Simulation summary

a monoclinic Cr2Ag2SbS6(010) slab [C2/m] (10.7 Å thick) was studied in r²SCAN, where its maximum local spin moment equals 2.774 Bohr magnetons.
Within r²SCAN, enargite-type Cu3SbS4 is found to have a lattice constant a of 7.550 Å, a unit-cell edge length b of 6.543 Å and a lattice parameter c of 6.267 Å.
a tetragonal Sc3BiTe2(110) slab [I4/mmm] (5.8 Å thick) was studied in r²SCAN, where its mean nearest-neighbor separation equals 2.915 Å, its extent of the slab's atomic coordinates along the surface normal equals 3.815 Å and its minimum nearest-neighbour distance equals 2.883 Å.
Within r2SCAN+SOC, a neutral Pt vacancy in tetragonal BaMg2PtSi [I4mm] (supercell size: 25 atoms, reference: pure elements) (remark: doubtful: it includes the strain energy of another functional's geometry) is found to have an energy of formation of 2.27 eV.
Within r2SCAN+D3(BJ), a monoclinic MgZn3O4(010) slab [P21/m] (7.5 Å thick) is found to have an ionization potential of 4.94 eV.
a rhombohedral PtCu3(11-20) slab [R-3m] (5.3 Å thick) was studied in PBEsol, where its calculated bandgap energy equals 0.00 eV. Measurements on bulk PtCu3 (disordered fcc (A1), Fm-3m) find a band gap of 0 eV (metallic, no gap).
Within PBEsol, monoclinic Ag2Ga2SSe3 [C2] is found to have an average volume per atom of 23.3 Å^3/atom.
Within r²SCAN, the (010) surface of Y4CoPd [C2/c] (13.1 Å film) is found to have a vacuum work function of 3.03 eV.
Within PBEsol, a tetragonal NbRh8(001) slab [I4/mmm] (7.6 Å thick) is found to have a surface energy per unit area of 2.90 J/m^2.
Within HSE06, orthorhombic Ag3PSe4 [Pmn21] is found to have a calculated largest spacing between adjacent energy levels near the Fermi level of 1.430 eV and a calculated HOMO-LUMO gap of 1.430 eV.
Within HSEsol, a (10-10) film of Ti2Rh3Cu (about 7 Å thick ({211} on the underlying cubic axes)) is found to have a calculated bandgap energy of 0.00 eV.
Within HSE06, a tetragonal Hf4MoPd(110) slab [P4/mmm] (7.0 Å thick) is found to have a mean density of states in a window of roughly ±0.2 eV centred on E_F of 0.664 states/eV per atom.